At the r²SCAN+rVV10 level, MnBiSe2Br (0 1 0) (Pnma) (8.0 Å thick film) (remark: not the ground state) shows a max. atomic spin moment ms of 4.522 μ_B. At the DFT-PBEsol level, a neutral Fe vacancy (site 1 of 3) in Fe3Co (P4/nmm) (32-atom cell, Co-rich) shows an E_form of 2.25 eV.